gas-phase reaction AlH2Cl → AlH2 + Cl | a collision-limit estimate on CCSD(T)//PBE0-D3(BJ) with Lindemann falloff (remark: not checked against measurements) | log10 of an upper bound on the rate constant in s⁻¹ (300 °C, in 100 Pa of N2) -32.4
gaseous MoCp(allyl), name: (allyl)(cyclopentadienyl)molybdenum | ωB97M-V//ωB97X-D3(BJ) (remark: a ground state's spin is unsure) | ground-state spin multiplicity 3
the gas-phase dissociative ionization e⁻ + Al(NCO) → Al + NCO⁺ + 2 e⁻ | CCSD(T)//ωB97X-D3(BJ) (remark: not checked against measurements) | thermochemical threshold energy at 0 K 16.97 eV
an extra Mo atom in amorphous HfSiO4, charge +4, Fermi level at mid-gap, mean over cells' lowest sites | r2SCAN+rVV10 on r2SCAN geometries (remark: not checked against measurements; a learned potential made the glass) | solution energy (against bulk Mo) 3.41 eV | solution energy (against a free Mo atom) -2.58 eV
zinc blende GeSi, gallium on the germanium site (Ga_Ge), ordered model, q = -1, without phonon-carrier scattering | r2SCAN + T-matrix and Boltzmann transport (remark: this method missed its lab check on dopants that give free carriers; the real, disordered material conducts heat much less well) | lattice thermal conductivity at 300 K (1e17 defects/cm³) 128 W/(m K) | lattice thermal conductivity at 300 K (1e18 defects/cm³) 128 W/(m K) | lattice thermal conductivity at 300 K (1e19 defects/cm³) 126 W/(m K) | lattice thermal conductivity at 300 K (1e20 defects/cm³) 115 W/(m K) | lattice thermal conductivity at 300 K (1e21 defects/cm³) 75.9 W/(m K)
low-density amorphous InGaZnO4 (4.75 g/cm³), O atom (neighbours Ga at 1.78 Å (which has 4 O), Ga at 1.79 Å (3 O); 2.83 Å from the defect) at interstitial H (charge -1; as H on metal; nearest metals Ga at 1.6 Å, Ga at 3.3 Å, Zn at 3.5 Å, Zn at 3.5 Å and Ga at 3.6 Å) | HSE06 on r2SCAN geometries (remark: such values missed their lab check; a learned potential made the glass; usually not the lowest form at this charge; includes a lasting rearrangement of the glass; the sign means little, as η is near 1) | quadrupole coupling C_Q of ¹⁷O 5.34 MHz | field-gradient asymmetry η 0.91
gas-phase reaction Sb(NEtMe)3 → SbH(NEtMe)2 + MeN=CHMe | ωB97M-V//PBE0-D3(BJ) (remark: not checked against measurements) | reaction enthalpy at 298 K 88.9 kJ/mol | Gibbs energy of reaction at 298 K and 1 bar 33 kJ/mol | Gibbs energy of reaction at 500 K and 1 bar -7 kJ/mol | Gibbs energy of reaction at 700 K and 1 bar -47 kJ/mol
bare Mo(110), Mo(CO)6 adsorbed on a full inhibitor layer of methanethiol (bound by MeSH → CH3S* + ½ H2; 7.8 per nm²), 1.54 nm² cell, gas at 10 Pa | transition-state theory on r2SCAN+rVV10 (remark: not checked against measurements; with estimated vibrations) | log10 of the equilibrium fractional coverage by the intact molecule, ignoring reactions (250 °C) -9.0